Computed values

harmonic transition-state theory on rev-vdW-DF2 gives I loss from SiI3* to give SiI2* and I* on Si-terminated C49-TiSi2(021) (a axis shortest, b axis longest) (remark: this method missed its lab check on barriers; the surface itself rearranges; an adsorbate has partly split; DFT didn't follow the whole path; the saddle is mainly another motion than the bond's breaking) a log10 of the rate constant of the forward reaction in s⁻¹ at 200 °C of 10.4, a log10 of the rate constant of the forward reaction in s⁻¹ at 300 °C of 10.8 and a log10 of the rate constant of the forward reaction in s⁻¹ at 400 °C of 11.1.
r2SCAN gives an O atom (bonded to 2 Ga and 2 Zn; 3.96 Å from the defect) at interstitial H (charge -1; as a hydroxyl; nearest metals Ga at 2.3 Å, Zn at 2.4 Å, Zn at 2.6 Å, Zn at 2.7 Å and Zn at 3.0 Å) in amorphous Ga-Zn-O with Ga:Zn = 1:2 (remark: such values missed their lab check; a learned potential made the glass; metals trap two of the electrons, and in HSE06 such forms are almost never as stable as charge +1; includes a lasting rearrangement of the glass) a ¹⁷O quadrupole coupling constant (C_Q) of 3.08 MHz and an asymmetry parameter η of the electric field gradient tensor of 0.57.
r2SCAN gives N on O's site next to Si on Ga's site in InGaZnO4 [P2/m] (with its cations ordered, on the O site with 2 Ga + 2 Zn neighbours at a mean 2.03 Å, net spin 1 μB at charge +1 and 0 μB at charge 0) (remark: such barriers missed their lab check, and real ones can be far lower) a classical e⁻ capture barrier (CCD curve crossing, q_initial = +1) of 0.00 eV, a Marcus electron-capture barrier, q = +1 of 0.01 eV, a classical barrier for hole capture at charge state 0 (configuration-coordinate diagram) of 0.01 eV and a Marcus hole-capture barrier, q = 0 of 0.02 eV.
RPBE on PBEsol geometries gives Os on Ta's site at the 1/2⟨111⟩ edge dislocation in Ta [Im-3m] (Burgers vector 1/2⟨111⟩, line along ⟨112⟩, glide plane (110), one defect per 8.0 Å of line) (remark: the same calculation in r2SCAN missed its lab check) a dislocation binding energy Eb (Eb > 0 means attraction) of 0.14 eV.
ωB97X-D3(BJ) gives the gas-phase abstraction Ru(CH3)Cp(CO)2 + NH2 → Ru(CH2)Cp(CO)2 + NH3 an entropy of activation at 298 K with respect to the free reactants (doublet channel, 1 bar standard state) of -138.2 J/(mol K) and a ZPE correction to the doublet barrier height measured from the isolated reactants of -1.9 kJ/mol.
HSE06 predicts that F on O's site next to S on O's site in alpha-quartz SiO2 [P3221] (charge 0, spin 1/2, about C1 symmetry, nucleus: O with 2 Si at 1.62 Å, 3.3 Å from the atom with the most spin) (remark: this charge is never the stable one) has an atomic p spin population ρp (PAW sphere) of 0.004 electrons.
HSE06 predicts that a pair made of a Sc-for-Hf substitution and a Zr-for-Hf substitution in ferroelectric orthorhombic HfO2 (charge 0, spin 1/2, about C1 symmetry, nucleus: Sc with 7 O at 2.11 to 2.30 Å, part of the defect, 2.16 Å from the atom with the most spin) (remark: transition-metal guests' couplings missed their lab check; the electron may be partly the host's own) has an isotropic ⁴⁵Sc hyperfine coupling constant A_iso of -14.6 MHz and an axial anisotropic part b of the scandium-45 hyperfine tensor (A∥ = a + 2b) of -0.31 MHz.
DD-r2SCAN predicts that Ge on Si's site next to a vacancy of N in β-Si3N4 [P63/m] (in its lowest form at each charge) (remark: not checked against measurements) has a relaxation volume in charge state -1 with the Fermi level at the valence band maximum of 0.7 Å3, a relaxation volume (charge state -1, electron reservoir at the CBM) of -1.6 Å3, a sensitivity of the defect formation energy to biaxial tensile strain in the (001) plane, charge state -1, electron chemical potential at the VBM of 182 meV/%, a strain derivative of the defect formation energy for uniaxial stress along [100] (tensile strain positive), charge state -1, EF at the VBM, minimum over defect orientations of 0 meV/% and a formation energy change per unit tensile strain under [100] uniaxial stress, highest value over orientations, q = -1, EF at the valence band maximum of 110 meV/%.